We ran DFT (LDA) on zb-Zn0.67Mg0.33O:Ca with Ca on 4.17% of cation sites (stress-free, one quasi-random Zn30Mg16Ca2O48 cell) (remark: not checked against measurements) and found that its unit-cell edge length a is 4.520 Å. When rutile TiO2:B (3 B_Ti + 1 B_i per 12 f.u.) (lowest arrangement found, stress-free, space group P1, the ideal rutile cell's axes a ≤ b) is calculated with r2SCAN+rVV10 (remark: not checked against measurements; the rutile cell is partly reconstructed; the rutile cell can't hold a distortion that may lower it), the unit-cell edge length a is 4.570 Å, the lattice parameter b is 4.721 Å, the c is 2.849 Å, the V/Z is 30.73 Å3 and the largest absolute difference between a cell angle and 90° is 0.7 degrees. When zb-ZnS:Mg with Mg on 33.3% of cation sites (stress-free, one quasi-random Zn32Mg16S48 cell) is calculated with DFT (r2SCAN) (remark: not checked against measurements), the unit-cell edge length a is 5.481 Å. We ran DFT-PBEsol on perovskite-type BaTiO3 in which sodium replaces 2 of the barium atoms and tantalum replaces 2 of the titanium atoms in 8 formula units (one quasi-random cell, stress-free, space group Cm, pseudocubic axes a ≤ b ≤ c) (remark: not checked against measurements) and found that its unit-cell edge length a is 3.971 Å, its lattice parameter b is 3.971 Å, its c is 4.011 Å, its V/Z is 63.25 Å3, its mean interoctahedral B–X–B bond angle is 173.4 degrees and its largest absolute difference between a cell angle and 90° is 0.2 degrees. When h-BN-like bulk GaN (layers kept flat) with 18.8% of the cations replaced by Ca and 6.25% of the N atoms removed for charge compensation (stress-free, one quasi-random Ga39Ca9N45 cell) is calculated with DFT (r2SCAN) (remark: not checked against measurements), the unit-cell edge length a is 3.401 Å and the lattice parameter c is 4.795 Å. When rs-AlN with 12.5 cation% In and 12.5 cation% Y (stress-free, one quasi-random Al36In6Y6N48 cell) is calculated with DFT (r2SCAN) (remark: not checked against measurements), the unit-cell edge length a is 4.276 Å. We ran DFT-PBEsol on perovskite (BaTiO3)_8 containing 6 substitutional Pb at Ba positions (one quasi-random cell, stress-free, space group P4mm, pseudocubic axes a ≤ b ≤ c) (remark: not checked against measurements) and found that its unit-cell edge length a is 3.899 Å, its lattice parameter b is 3.899 Å, its c is 4.144 Å, its V/Z is 62.98 Å3 and its mean interoctahedral B–X–B bond angle is 168.6 degrees. When a BaTiO3/CaTiO3 superlattice (perovskite structure, (111) orientation) (2 and 2 cation planes in turn, stress-free, space group R3, pseudocubic axes a ≤ b ≤ c) is calculated with DFT (LDA) (remark: not checked against measurements), the unit-cell edge length a is 3.871 Å, the lattice parameter b is 3.871 Å, the c is 3.871 Å, the V/Z is 57.99 Å3 and the mean interoctahedral B–X–B bond angle is 164.9 degrees.